Calculated properties

Q: What does DFT-PBEsol give for a (100) slab of Ag8Sn3 intermetallic in C2/m (9.1-Å-thick slab) (remark: doubtful)?
A: The density of states N(E) averaged over approximately E_F ± 0.2 eV is 0.379 states/eV per atom.

Task: estimate the DFT (r2SCAN) result for a (11-20) slab of Ni2CuAl4 intermetallic in R-3m (4.1-Å-thick slab).
Answer: density of states N(E) averaged over approximately E_F ± 0.2 eV 0.517 states/eV per atom

Task: estimate the DFT (LDA) result for a (0001) slab of In8GaSn6 intermetallic in R-3 (12.7-Å-thick slab).
Answer: density of states N(E) averaged over approximately E_F ± 0.2 eV 0.487 states/eV per atom

Task: estimate the rVV10 result for a two-dimensional structure of TaMo2S6 (tantalum molybdenum sulfide) in Cm (1 ML).
Answer: density of states N(E) averaged over approximately E_F ± 0.2 eV 0.335 states/eV per atom

Q: What does hybrid DFT (HSE06) give for the (101) surface of Ti5AlPb2 in I4/mcm (11.6 Å film)?
A: The density of states N(E) averaged over approximately E_F ± 0.2 eV is 0.707 states/eV per atom.

Task: estimate the PBEsol+D3(BJ) result for the (100) surface of Mg2InBi in Pmmn (10.5 Å film) (remark: doubtful: the cell's symmetry or starting geometry may have kept it from a lower structure).
Answer: density of states N(E) averaged over approximately E_F ± 0.2 eV 0.424 states/eV per atom

Q: What does r2SCAN+rVV10 give for a (001) slab of CrPd4 intermetallic in I4/m (3.9-Å-thick slab) (remark: not the ground state)?
A: The density of states N(E) averaged over approximately E_F ± 0.2 eV is 1.250 states/eV per atom, the spin polarization around the Fermi energy is 62.46 % and the highest spin moment of any atom is 3.603 μB.

Task: estimate the r2SCAN+rVV10 result for LaRhNiSnAs in P4/nmm.
Answer: density of states N(E) averaged over approximately E_F ± 0.2 eV 0.565 states/eV per atom

Q: What does DFT-PBEsol give for a (010) slab of Y5ZrSb6 (yttrium zirconium antimonide) in C2/m (6.4-Å-thick slab)?
A: The density of states N(E) averaged over approximately E_F ± 0.2 eV is 0.640 states/eV per atom.

Q: What does r2SCAN+SOC give for a (0001) slab of Ag3Te (silver telluride) in P63/mmc (9.5-Å-thick slab)?
A: The density of states N(E) averaged over approximately E_F ± 0.2 eV is 0.238 states/eV per atom.

Q: What does DFT-PBEsol give for MgSc2Hf intermetallic in R-3m?
A: The density of states N(E) averaged over approximately E_F ± 0.2 eV is 1.370 states/eV per atom and the mean Fermi velocity ⟨v_F⟩ is 1.740 10⁵ m/s.

Task: estimate the hybrid DFT (HSE06) result for a (110) film of Ta4VMo (about 9 Å thick, with Ti for the outermost V).
Answer: density of states N(E) averaged over approximately E_F ± 0.2 eV 0.844 states/eV per atom

Task: estimate the r2SCAN+SOC result for Zr2AgAl2 intermetallic in P4/mbm.
Answer: density of states N(E) averaged over approximately E_F ± 0.2 eV 0.407 states/eV per atom

Q: What does r2SCAN+SOC give for a (0001) slab of MgPd4Sn2 intermetallic in R-3m (21.7-Å-thick slab)?
A: The density of states N(E) averaged over approximately E_F ± 0.2 eV is 0.432 states/eV per atom.

Task: estimate the DFT-PBEsol result for a (100)-cut slab of VTaC2 (vanadium tantalum carbide) (approximately 13 Å thick).
Answer: density of states N(E) averaged over approximately E_F ± 0.2 eV 0.433 states/eV per atom

Task: estimate the MS-PBEl result for a (110) slab of MoNiCu2 intermetallic in P4mm (7.3-Å-thick slab).
Answer: density of states N(E) averaged over approximately E_F ± 0.2 eV 0.678 states/eV per atom